Simulation summary

NbIrPb (F-43m, cubic) by DFT (PBEsol) -> formation energy -0.14 eV/atom
La2PtS (R-3m), on the lattice of La2PtSe by r2SCAN+SOC -> density of states within about 0.2 eV of the Fermi level 0.577 states/eV per atom, mean Fermi velocity 2.176 10⁵ m/s
Sc2TiS4 (Cmmm, orthorhombic) by DFT (PBEsol) -> resistivity at 300 K 47.9 μΩ cm
Nb2MnRu (Fm-3m, cubic) by DFT (PBEsol) -> volume 14.7 Å³/atom